Computed values

HSE06 on r2SCAN+rVV10 geometries predicts that Zn/Si co-substituted wurtzite AlN with cation-site fractions of 16.7% Zn and 16.7% Si ((0001) thin film, +2% epitaxial strain, one Al32Zn8Si8N48 SQS supercell, lowest unconstrained path found for ferroelectric switching of 48 f.u.) (remark: not checked against measurements) has a ferroelectric switching energy barrier of 86.9 meV per formula unit.
DFT-r2SCAN predicts that a P interstitial defect (P_{i}) in NiSi [Pnma] (other low-lying configuration, P substitutes for a kicked-out Ni, 3 Ni and 4 Si nearest neighbours, Ni sublattice distorted, 0.54 Å off nearest ideal Ni site) (remark: not checked against measurements; the lowest interstitial has a host atom off its site, which may take a high barrier to reach) has a ΔE vs. r2SCAN ground-state site (P coordinated by 5 Ni + 2 Si, one Si relocated to the Ni sublattice, off-site host Ni), excl. ZPE of 0.01 eV.
DFT-HSE06 gives interstitial O near the SiO2/Si0.75Ge0.25(001) interface, with the Si0.75Ge0.25 strained to Si (1.8 Å into Si0.75Ge0.25 from interface 1, Si coordination 2 (charge 0) and 2 (charge -2)) (remark: one site in one model; one charge is only metastable; its rebonding leaves an atom further out short of a bond; its depth differs with its charge; this method missed its lab check; includes rebonding) a configuration coordinate displacement ΔQ for the -1/-2 transition of 3.0 amu^½ Å.
PBEsol with a finer k-mesh on r2SCAN+rVV10 geometries gives a shorted capacitor of polar (Pca21) Hf0.5Zr0.5O2 (001) between Ti-ended TiN(111) electrodes (8 cation planes thick, ordered alloy, rock-salt TiN strained to fit the film, abrupt single-domain model, polarization counted from cubic fluorite, with Zr in place of all the outermost cations at its top interface, at the top electrode) (remark: the same calculation in r2SCAN+rVV10 missed its lab check; electrons in the film probably pin an interface's barrier; includes any change in the interface's bonding) a change in electron barrier height on polarisation reversal (pointing away from the electrode minus towards it) of 0.52 eV.
r2SCAN-D4//ωB97X-D3(BJ) gives the reactant complex of the gas-phase oxidative addition MoCp2 + N2H4 → Mo(NH2)2Cp2 (triplet electronic state) (remark: not checked against measurements) a H − H(separated reactants) at 298 K of -15.6 kJ mol⁻¹.
transition-state theory on PBEsol with r2SCAN+rVV10's prefactor gives a lone bismuth adatom on monolayer WSe2 (remark: the same calculation in r2SCAN+rVV10 missed its lab check on barriers; a closer site of lower spin may have been missed; only a scale, as the barrier is under 3 kT) an adatom hop rate per path along the easy diffusion direction at 25 °C of 6.6e+10 s⁻¹, an adatom hop rate per path along the easy diffusion direction at 100 °C of 9e+10 s⁻¹, an adatom hop rate per path along the easy diffusion direction at 250 °C of 1.3e+11 s⁻¹ and an adatom hop rate per path along the easy diffusion direction at 400 °C of 1.5e+11 s⁻¹.
r2SCAN+rVV10 gives the reaction Si-O + CH3OH → Si-OCH3 + H-O of one molecule with one Si-O bond in HfSiO4 in the amorphous state (attack at the Si of one SiO4 unit, 1.62 Å bond taken as typical, leaving O shared by 2 Si with a bridging angle of 133°) (remark: not checked against measurements; a learned potential made the glass; the search is unsure in glasses with a metal) an energy of the unreacted molecule adjacent to the bond vs. the isolated molecule and guest-free glass of 0.92 eV.
DFT-r2SCAN predicts that a Zn atom (bonded to 4 O; 2.94 Å from the defect) at interstitial H (charge +1; as a hydroxyl; nearest metals Zn at 2.3 Å, Zn at 2.4 Å, Zn at 2.6 Å, Zn at 2.7 Å and Zn at 2.8 Å) in amorphous InZnO_x (In/Zn = 1/5) (remark: not checked against measurements; a learned potential made the glass; includes a lasting rearrangement of the glass; without the cell's charged background, about 0.2 eV higher per unit of positive charge; with the core hole its sign may differ) has an initial-state Zn 1s core-level shift (CLS) from the mean Zn binding energy in the defect-free film of 0.11 eV and a defect-induced initial-state shift in the Zn 1s binding energy of the same atom of -0.12 eV.
transition-state theory with Eckart tunneling on CCSD(T)//ωB97X-D3(BJ) predicts that the homogeneous gas-phase protolytic reaction between Ta(NH2)3I2 and NH3 producing Ta(NH2)4I and HI (remark: the same calculation in ωB97M-V missed its lab check on rates; its basis overbinds saddles with such heavy atoms, so the barrier is probably too low) has a log10 k at 100 °C (high-pressure limit, k in cm³ molecule⁻¹ s⁻¹) of -18.3, a log10 k at 200 °C (high-pressure limit, k in cm³ molecule⁻¹ s⁻¹) of -17.3, a log10 k at 300 °C (high-pressure limit, k in cm³ molecule⁻¹ s⁻¹) of -16.6 and a log10 k at 400 °C (high-pressure limit, k in cm³ molecule⁻¹ s⁻¹) of -16.1.
rev-vdW-DF2//r2SCAN+rVV10 predicts that the removal of one surface atom as InF(g) on F-covered InP(110) at a coverage of 2.7 F atoms/nm², starting from the clean surface (1.47 nm^2 surface supercell) (remark: not checked against measurements; a rebuilt layer, which a real surface needn't reach; an upper bound) has a ΔE_rem (minimum over sites found, any ligands supplied by the surface) of 2.15 eV.
DFT-r2SCAN gives a Hf atom (bonded to 1 H at 1.99 Å and 6 O at 2.04 to 2.39 Å; bonded to the added H; 2.7 Å into the orthorhombic Hf0.5Zr0.5O2 from the electrode's outer plane that the polarization points towards) at H on O's site (1.9 Å into the orthorhombic Hf0.5Zr0.5O2 from the electrode's outer plane that the polarization points towards) in a stack of orthorhombic Hf0.5Zr0.5O2 capacitor with TiN(111) electrodes and an excess of 5.6 oxygen atoms per nm² (remark: one small model of the interface; the oxide has a head-to-head domain wall) a Hf Bader charge (ground state) of 2.19 e and a number of extra electrons on the core-ionised atom in bands within approximately 1 eV of the Fermi level of 0.57.
DFT-r2SCAN predicts that an AuSn(0001) slab [P63/mmc] (NiAs-type, 16.8 Å thick, relaxed p(1×1) cell, d(cut) = 1.40 Å, Sn termination opposite Au termination, Au side, Au at 2.21 Å below the surface-most atom) (remark: the clean faces are a reconstruction, which may need heat to form) has an atomic displacement along the outward surface normal from the bulk-truncated position of 0.03 angstrom, a displacement parallel to the surface from the ideal bulk site of 0.00 angstrom, a Bader effective charge Q of -0.42 e and a closest Au–Au separation of 2.834 angstrom.
DFT-r2SCAN gives an O atom (neighbours Ga at 1.91 Å (which has 4 O), Zn at 2.02 Å (4 O), Zn at 2.15 Å (4 O), In at 2.18 Å (5 O); 2.38 Å from the defect) at an O vacancy (charge +2; the missing O was bonded to 1 In, 1 Ga and 2 Zn; nearest metals Ga at 2.1 Å, Zn at 2.4 Å, In at 2.6 Å, Zn at 2.8 Å and In at 3.1 Å) in In-Ga-Zn oxide (amorphous, 2:1:2 metal atomic ratio) (remark: such values missed their lab check; a learned potential made the glass; includes a lasting rearrangement of the glass) a ¹⁷O QCC (C_Q) of -1.95 MHz and a η (EFG) of 0.80.
r2SCAN ΔSCF gives an In atom (with a share of the trapped electrons; neighbours O at 2.13, 2.16, 2.41 and 2.50 Å; nearest metal In at 2.92 Å; 2.57 Å from the defect) at interstitial H (charge -1; as a hydroxyl; nearest metals Ga at 2.4 Å, Ga at 2.5 Å, In at 2.6 Å, Ga at 2.7 Å and In at 2.9 Å) in In-Ga-Zn oxide (amorphous, 2:3:1 metal atomic ratio) (remark: not checked against measurements; a learned potential made the glass; it may ionize in a larger cell; metals trap two of the electrons, and in HSE06 such forms are almost never as stable as charge +1; without the cell's charged background, about 0.2 eV higher per unit of positive charge) a ΔE_B(In 3d) with respect to the pristine-film In average of -0.60 eV.
ωB97M-V/C-PCM//B3LYP-D4 gives H3PO4-promoted Si–O hydrolysis in water of Si(CH3)F2-OSiH3 (a cluster model of low-k organosilicate glass) (3 additional explicit water molecules, 1 M etchant, associative mechanism) (remark: this method missed its lab check; in ωB97M-V/SMD it lies below a neighboring minimum, so is no barrier from that side) a G(TS2) − G(separated reactants) for H transfer at 25 °C of 62.7 kJ mol⁻¹.
r2SCAN-D4/SMD//B3LYP-D4 gives the cleavage of the Si–N bond of the silicon nitride cluster model Si(NH2)2(OH)-NHSiH3 by H3PO4 in aqueous solution (4 additional explicit water molecules, 1 M etchant, associative mechanism) (remark: this method missed its lab check; the vibrations don't confirm a saddle) a G(TS1) − G(separated reactants) for Si–O formation at 25 °C of -6.5 kJ mol⁻¹.